First-principles data

| formula | space group | system | expt. | theory | remark | result |
|---|---|---|---|---|---|---|
| rubidium scandium titanium oxide (RbScTi$_{2}$O$_{6}$) | R-3 | - | - | PBE0 | - | theoretical smallest direct gap 6.00 eV; bandgap calculated with spin–orbit coupling (SOC) 5.95 eV; D$_{calc}$ 3.32 g/cm^3; energy above the lowest-energy combination of other phases 30 meV/atom |
| WRe3C2 | P-6m2 | start: PBEsol | - | G0W0@PBEsol | - | G0W0/PBEsol hot-electron lifetime at 2 eV 11.7 fs; electron inelastic mean free path at 2 eV (G0W0 on top of PBEsol) 7.2 nm; PBEsol+G0W0 quasiparticle lifetime of holes 2 eV below the Fermi level 9.9 fs; PBEsol+G₀W₀ inelastic mean free path (IMFP) of 2 eV holes 2.9 nm; electron inelastic mean free path at 5 eV (G0W0 on top of PBEsol) 0.9 nm |
| calcium gallium oxide (Ca$_{3}$GaO) | Pm-3m | - | - | DFT-r2SCAN | - | magnetic moment per atom 0.0 μB/atom |
| Sn$_{4}$BiPTe$_{4}$ | R3m | - | - | DFT-HSE06 | - | theoretical smallest direct gap 0.33 eV |
| tantalum copper phosphide (TaCuP$_{2}$) | I-42d | - | - | DFT-r2SCAN | - | cell volume per atom 20 Å^3/atom |
| Hf2As3Se | P4mm | - | - | r²SCAN+rVV10 | - | cell volume per atom 19 Å^3/atom |
| intermetallic MnPd$_{9}$ | P4/m | - | - | DFT-r2SCAN | - | highest magnetic moment on any atom 4.18 μB; μ_0M_s 0.56 T; magnitude of the spin polarization at the Fermi level 44 %; min(E$_{non}$-FM) − E$_{FM}$ 34 meV per magnetic atom |
| cadmium manganese iron oxide (CdMnFe$_{4}$O$_{8}$) | F-43m | temperature: 300, grain: 50, mass of: Cd, mass: 65.4 | - | Boltzmann equation in r²SCAN+U, with Cd's mass set to 65.4 | - | average phonon linewidth-to-frequency ratio at 300 K from the r2SCAN+U Boltzmann transport equation with the mass of one element modified 2.22 %; relative coherence contribution to the lattice thermal conductivity at 300 K (BTE, r2SCAN+U, mass of one element modified) 4.52 %; proportion of heat-carrying phonon scattering caused by 4-phonon interactions at 300 K (Peierls-Boltzmann equation, r2SCAN with a Hubbard U correction, one element assigned a different mass) 4.8 %; phonon mean free path at 50% cumulative lattice thermal conductivity at 300 K (BTE, r2SCAN+U, one element's mass changed) 100.1 nm |
| cesium sodium tin chloride (CsNa$_{2}$Sn$_{2}$Cl$_{7}$) | Fmm2 | - | - | DFT-r2SCAN | - | bulk modulus K 12 GPa |
| AgCdGaTe3 | Cm | temperature: 300 | - | Boltzmann equation in the hybrid HSE06 | - | mean phonon thermal conductivity at 300 K from Boltzmann transport with the HSE06 hybrid functional 2.25 W/(m K); phonon thermal conductivity κ$_{ph}$ in the direction where it is lowest, from the Boltzmann equation with HSE06 at 300 K 2.10 W/(m K); ratio of κ$_{L}$ along the most conductive direction to that along the least conductive at 300 K (Boltzmann transport, HSE06) 1.15; mean ratio of phonon linewidth to phonon frequency at 300 K from the Boltzmann equation with HSE06 force constants 2.91 %; ratio of coherences' conductivity κ$_{C}$ to total lattice thermal conductivity at 300 K (Boltzmann equation, HSE06) 2.79 % |
| Y2ScAlN | P4/mmm | - | - | DFT-r2SCAN | - | theoretical VBM–CBM gap 0.0 eV |
| 4H-germanium | - | (11-24)-oriented surface | Ge (Fd-3m): surface energy = 1.06 J/m² ({111} implied) | DFT-r2SCAN | - | surface formation energy 1.1 J m-2 |
| copper mercury oxide (CuHg$_{3}$O$_{4}$) | C2/c | - | - | r²SCAN+U | - | shear modulus μ 18 GPa; elastic modulus 48 GPa |
| beryllium palladium selenide (BePdSe$_{2}$) | P-4m2 | - | - | DFT-HSE06 | - | theoretical VBM–CBM gap 1.1 eV |
| TiGe7O16 | P2/m | - | - | DFT-r2SCAN | - | D$_{calc}$ 5.95 g/cm^3; energy above the lowest-energy combination of other phases 4 meV/atom; energy of cohesion 5.22 eV per atom |
| cesium iron aluminum hydride (CsFeAlH$_{6}$) | C2/m | (010)-oriented surface, spin-unpolarized | - | r²SCAN+rVV10 | - | surface formation energy 0.2 J m-2 |
| lutetium chromium thorium oxide (Lu$_{2}$CrTh$_{3}$O$_{12}$) | P-42m | - | - | DFT-r2SCAN | - | D$_{calc}$ 8.67 g/cm^3; energy above the lowest-energy combination of other phases 10 meV/atom; energy of cohesion 7.13 eV per atom |
| Ga3O4 | C2/m | temperature: 300 | - | DFT-r2SCAN | - | maximum directional lattice thermal conductivity at 300 K from the Boltzmann transport equation with r2SCAN 23.13 W/(m K); mean κ$_{lat}$ at 300 K with no phonon–isotope scattering (r2SCAN phonon BTE) 14.13 W/(m K); r2SCAN BTE 4ph share of heat-carrying phonon scattering at T = 300 K 5.0 %; phonon mean-free-path at a normalised accumulated thermal conductivity of 0.5 at 300 K (Peierls–Boltzmann equation, r²SCAN) 86.4 nm; a-axis lattice thermal conductivity at 300 K (r2SCAN, phonon BTE) 9.60 W/(m K); lattice thermal conductivity along the b axis at 300 K (BTE, r2SCAN) 23.13 W/(m K) |
| aluminum vanadate | P-1 | - | - | DFT-r2SCAN | - | shear modulus μ 104 GPa; elastic modulus 259 GPa |
| Y7O6F9 | Pc | - | - | DFT-r2SCAN | - | D$_{calc}$ 5.08 g/cm^3; energy above the lowest-energy combination of other phases 12 meV/atom; energy of cohesion 6.68 eV per atom |
| strontium aluminum rhodium oxide (Sr$_{2}$AlRhO$_{6}$) | Fm-3m | - | - | DFT-r2SCAN | - | resistivity–mean free path product 29.8 10⁻¹⁶ Ω m²; (ρλ)_min (best transport axis) 29.8 10⁻¹⁶ Ω m²; (ρλ)_max (worst axis) 29.8 10⁻¹⁶ Ω m²; transport spin polarization (negative if minority spins dominate) 0.00 % |
| Zr$_{2}$PTe$_{2}$ | R-3m | - | - | r²SCAN+D4 | - | visible light transmittance of a film 10 nm thick 30 %; photon-energy span of the hyperbolic band 0.26 eV; CIELAB chroma C*$_{ab}$ 4; CIE 1976 lightness (L*) 70; a* (CIE 1976 L*a*b*) -3; color coordinate b* 1 |
| calcium orthostannate | Pbam | (111)-oriented surface | - | DFT-r2SCAN | - | surface formation energy 1.1 J m-2 |
| scandium titanium oxide (Sc$_{2}$Ti$_{3}$O$_{9}$) | C2/c | - | - | DFT-r2SCAN | - | bulk modulus K 191 GPa |
| Be$_{4}$Ge$_{3}$O$_{10}$ | Pmn2$_{1}$ | temperature: 300 | - | Boltzmann equation in r²SCAN | - | κ$_{l}$,avg (300 K, phonon BTE, r2SCAN) 19.83 W/(m K); lowest directional κ$_{L}$ at 300 K (r2SCAN) 8.90 W/(m K); ratio of κ$_{L}$ in the most conductive direction to that in the least conductive at 300 K (Boltzmann transport, r²SCAN) 3.40; mean relative phonon linewidth at 300 K (BTE, r2SCAN) 0.83 %; ratio of coherence conductivity κ$_{c}$ to total lattice thermal conductivity κ$_{L}$ at 300 K (BTE with the r2SCAN functional) 4.25 % |
| Sr18NiTi6Si2O36 | Fmmm | - | - | DFT-r2SCAN | - | D$_{calc}$ 5.11 g/cm^3; energy above the lowest-energy combination of other phases 65 meV/atom; energy of cohesion 5.95 eV per atom |
| Be3P2 | I-42d | - | - | TASK | - | theoretical difference between the minimum direct gap and the fundamental gap with the TASK functional 0.00 eV |
| Cs4Sn2Br3Cl9 | P4mm | gap: G0W0 | - | G0W0@r²SCAN | - | theoretical minimum direct G0W0 band gap without excitonic effects 4.94 eV |
| CaDy2Ta2WN6 | Cmcm | (312) surface | - | DFT-r2SCAN | - | surface formation energy 2.1 J m-2 |
| magnesium silver phosphide (MgAgP) | F-43m | - | - | DFT-r2SCAN | - | theoretical VBM–CBM gap 0.5 eV |
| defect chalcopyrite ZnGa2Se4 | I-4 | - | band gap = 2.2 eV (defect chalcopyrite, 298 K, approximate) | r²SCAN+rVV10 | - | theoretical VBM–CBM gap 2.1 eV |
| manganese iron oxide (MnFeO$_{2}$) | P-4m2 | temperature: 300 | - | r²SCAN+U | without scattering by spins | r2SCAN+U Boltzmann-transport lattice thermal conductivity κ$_{l}$ along the highest-κ direction at 300 K 9.65 W/(m K); κ$_{l}$,avg (300 K, isotopically pure, BTE, r²SCAN+U) 9.10 W/(m K); lattice thermal conductivity along the a axis at 300 K from the Boltzmann transport equation with r2SCAN+U 9.65 W/(m K); b-axis lattice thermal conductivity κ$_{l}$ at T = 300 K from Boltzmann transport theory at the r²SCAN+U level 9.65 W/(m K); c-axis lattice thermal conductivity at 300 K from the Boltzmann transport equation with r2SCAN+U 7.90 W/(m K) |